Simulation summary

free-standing (001) slab of polar orthorhombic (Pca21) Hf0.5Zr0.5O2 with 6 cation layers, polar axis c, Hf and Zr in alternate planes, 1×2 cell, with 2 × (OH⁻ added on the positive face and H⁺ added on the negative face), doped with 2 N for O and 1 O vacancy per 53 Å² cell, dopants in the outermost cation layer at the polarization's negative face / PBEsol on r2SCAN+rVV10 geometries (remark: not checked against measurements; includes a lasting rearrangement of the host) / dissolution energy of N from NH3 with formation of H2O: 1.761 eV per N
slab model of the tetragonal HfO2 (101) surface (P42/nmc, free-standing, 6 cation layers), indexed on a 3.6 × 3.6 × 5.2 Å cell, bare, doped with 1 N for O and 1 F for O per 45 Å² cell, dopants in the outermost cation layer / r2SCAN+rVV10 (remark: not checked against measurements; the doped film is only metastable) / solution energy (taking up HF and NH3 and giving off H2O): 1.112 eV per N / Δ(E_vac,near − E_vac,far) on doping (faces near to and far from the dopants): -0.31 eV